DFT results

When the neutral V_Sc defect (15-fold site) in Sc3IrO [Cmcm] (calculated in a cell of 30 atoms) is calculated with DFT (r2SCAN), the electronic density of states near the Fermi level (within about 0.4 eV) is 0.655 states/eV per atom.